Compound; Method; Remark; Result
amorphous Zr54La25Si21 oxide; r2SCAN+rVV10; a learned potential made the glass; "density 5.082 g/cm³; Young's modulus 100.167 GPa; mean coordination of the cations 6.096; mean bond length 2.179 Å; formation energy -3.553 eV/atom"
amorphous TaBiOx (Ta:Bi = 81:19); r2SCAN+rVV10; a learned potential made the glass; "density 7.761 g/cm³; Young's modulus 80.222 GPa; mean coordination of the cations 5.661; mean bond length 2.028 Å; formation energy -2.796 eV/atom"
Co–Cr–Si glass (62 at.% Co, 20 at.% Cr and 18 at.% Si); r2SCAN meta-GGA; "a learned potential made the glass; some cells are partly ordered"; density 7.54 g/cm³
amorphous SnZnGaOx (Sn:Zn:Ga = 69:16:15); r2SCAN+rVV10; a learned potential made the glass; "density 6.283 g/cm³; Young's modulus 121.622 GPa; mean coordination of the cations 5.486; mean bond length 2.039 Å; formation energy -1.760 eV/atom"
amorphous Ti53Ta30Al17 oxide; r2SCAN+rVV10; a learned potential made the glass; density 5.25 g/cm³
amorphous Ge–Se–S (49 at.% Ge, 14 at.% Se and 37 at.% S); r2SCAN+rVV10; a learned potential made the glass; "density 3.964 g/cm³; Young's modulus 32.613 GPa; mean coordination 2.967; mean bond length 2.399 Å; formation energy -0.156 eV/atom"
amorphous SiAlBOx (Si:Al:B = 58:32:10); r2SCAN+rVV10; a learned potential made the glass; density 2.37 g/cm³
amorphous Fe62B28Si10; r2SCAN meta-GGA; a learned potential made the glass; density 6.75 g/cm³
amorphous InGeSiOx (In:Ge:Si = 56:23:21); r2SCAN+rVV10; a learned potential made the glass; "density 5.407 g/cm³; Young's modulus 93.390 GPa; mean coordination of the cations 5.023; mean bond length 1.993 Å; formation energy -2.040 eV/atom"
amorphous Si-Sr-Ti-O-N (cation ratio Si:Sr:Ti = 76:15:9, N/(N+O) = 0.07); a learned potential; -; "density 2.699 g/cm³; number density 67.478 atoms/nm³; mean coordination of the cations 4.471"
amorphous Si72Y18Al10 oxide; r2SCAN+rVV10; a learned potential made the glass; density 2.85 g/cm³
amorphous Zn69Ga22In9 oxide; r2SCAN+rVV10; a learned potential made the glass; "density 5.529 g/cm³; Young's modulus 90.769 GPa; mean coordination of the cations 4.305; mean bond length 1.977 Å; formation energy -1.672 eV/atom"
amorphous TaSiAlTiOx (Ta:Si:Al:Ti = 53:21:13:13); r2SCAN+rVV10; a learned potential made the glass; "density 5.634 g/cm³; Young's modulus 91.284 GPa; mean coordination of the cations 5.055; mean bond length 1.870 Å; formation energy -3.046 eV/atom"
amorphous Hf55La36Ta9 oxide; r2SCAN+rVV10; a learned potential made the glass; density 8.10 g/cm³
Fe–W–B glass (74 at.% Fe, 11 at.% W and 15 at.% B); r2SCAN meta-GGA; a learned potential made the glass; density 9.23 g/cm³
amorphous Ge40Si23S37; r2SCAN+rVV10; a learned potential made the glass; "density 3.296 g/cm³; Young's modulus 50.324 GPa; mean coordination 3.240; mean bond length 2.331 Å; formation energy -0.181 eV/atom"
amorphous AlPOx (Al:P = 75:25); r2SCAN+rVV10; a learned potential made the glass; density 2.92 g/cm³
amorphous Ge50Ga16S34; r2SCAN+rVV10; a learned potential made the glass; "density 4.287 g/cm³; Young's modulus 65.914 GPa; mean coordination 3.490; mean bond length 2.403 Å; formation energy -0.190 eV/atom"
amorphous titanium silicon oxide (Ti0.91Si0.09O2); r2SCAN+rVV10; a learned potential made the glass; density 3.77 g/cm³
amorphous As14Sb10Si9S67; a learned potential; -; "density 2.755 g/cm³; number density 35.543 atoms/nm³"
amorphous In62Ga38 oxide; r2SCAN+rVV10; a learned potential made the glass; "density 6.366 g/cm³; Young's modulus 111.910 GPa; mean coordination of the cations 5.242; mean bond length 2.072 Å; formation energy -1.866 eV/atom"
amorphous AlTiTaOx (Al:Ti:Ta = 50:32:18); r2SCAN+rVV10; a learned potential made the glass; "density 4.590 g/cm³; Young's modulus 130.972 GPa; mean coordination of the cations 5.156; mean bond length 1.890 Å; formation energy -3.196 eV/atom"
amorphous Ta75P25; r2SCAN meta-GGA; a learned potential made the glass; "density 14.101 g/cm³; mean coordination 11.917; mean bond length 2.889 Å; formation energy -0.373 eV/atom"
amorphous As44Ge20Se36; r2SCAN+rVV10; a learned potential made the glass; density 4.49 g/cm³
amorphous ZrLaYOx (Zr:La:Y = 57:33:10); r2SCAN+rVV10; a learned potential made the glass; "density 5.724 g/cm³; Young's modulus 112.117 GPa; mean coordination of the cations 6.569; mean bond length 2.270 Å; formation energy -3.737 eV/atom"
amorphous As–S (38 at.% As and 62 at.% S); r2SCAN+rVV10; a learned potential made the glass; "density 3.038 g/cm³; Young's modulus 14.046 GPa; mean coordination 2.383; mean bond length 2.274 Å; formation energy -0.063 eV/atom"
amorphous ZrHfTaOx (Zr:Hf:Ta = 36:35:29); r2SCAN+rVV10; a learned potential made the glass; "density 7.676 g/cm³; Young's modulus 129.425 GPa; mean coordination of the cations 6.384; mean bond length 2.086 Å; formation energy -3.482 eV/atom"
Fe–Ta–B glass (64 at.% Fe, 12 at.% Ta and 24 at.% B); r2SCAN meta-GGA; a learned potential made the glass; "density 9.089 g/cm³; mean coordination 11.94; mean bond length 2.492 Å; formation energy -0.002 eV/atom"
amorphous As–Te–Se (38 at.% As, 26 at.% Te and 36 at.% Se); r2SCAN+rVV10; a learned potential made the glass; "density 4.830 g/cm³; Young's modulus 16.202 GPa; mean coordination 2.417; mean bond length 2.524 Å; formation energy 0.029 eV/atom"
amorphous Hf92Si8 oxide; r2SCAN+rVV10; a learned potential made the glass; density 8.83 g/cm³
amorphous SiSrAlOx (Si:Sr:Al = 86:8:6); r2SCAN+rVV10; "a learned potential made the glass; the cells have voids"; density 2.55 g/cm³
amorphous AlTiOx (Al:Ti = 54:46); r2SCAN+rVV10; a learned potential made the glass; "density 3.551 g/cm³; Young's modulus 140.502 GPa; mean coordination of the cations 5.117; mean bond length 1.877 Å; formation energy -3.248 eV/atom"